DFT results

LAK on r2SCAN geometries gives an O atom (bonded to 2 In and 1 Ga; to 2 In and 2 Ga without the defect; 3.21 Å from the defect) at interstitial H (charge +1; as a hydroxyl; nearest metals Ga at 2.4 Å, Ga at 2.6 Å, In at 2.8 Å, In at 3.1 Å and Zn at 3.3 Å) in amorphous InGaZnO4 of low density (5.24 g/cm³) (remark: such values missed their lab check; a learned potential made the glass; includes a lasting rearrangement of the glass) a ¹⁷O quadrupole coupling C_Q (eQV_zz/h) of -1.78 MHz.
DFT-r2SCAN gives an O atom (bonded to 2 In and 2 Zn; 3.43 Å from the defect) at an O vacancy holding one H (charge -1; as H on metal; the missing O was bonded to 2 In and 2 Zn; nearest metals Zn at 1.7 Å, Zn at 2.0 Å, In at 2.3 Å, In at 2.4 Å and Ga at 3.5 Å) in In-Ga-Zn oxide (amorphous, 5:1:3 metal atomic ratio) (remark: such values missed their lab check; a learned potential made the glass; it may ionize in a larger cell; metals trap two of the electrons, and in HSE06 such forms are almost never as stable as charge +1) a ¹⁷O quadrupole coupling C_Q (eQV_zz/h) of 1.42 MHz and an EFG tensor asymmetry of 0.76.
LAK on r2SCAN geometries gives an O atom (bonded to 4 In; 2.80 Å from the defect) at interstitial H (charge +1; as a hydroxyl; nearest metals Zn at 2.4 Å, In at 2.6 Å, In at 2.7 Å, In at 2.8 Å and Zn at 2.8 Å) in indium zinc oxide (amorphous, 5 In per 1 Zn) (remark: such values missed their lab check; a learned potential made the glass) a ¹⁷O quadrupole coupling C_Q (eQV_zz/h) of 3.63 MHz.
r2SCAN with semicore states predicts that an O atom (bonded to 3 In and 1 Zn at 2.05 to 2.25 Å) in In-Ga-Zn oxide (amorphous, 4:1:1 metal atomic ratio) (defect-free, quenched sample 6) (remark: such values missed their lab check; a learned potential made the glass) has a ¹⁷O quadrupole coupling C_Q (eQV_zz/h) of 3.08 MHz.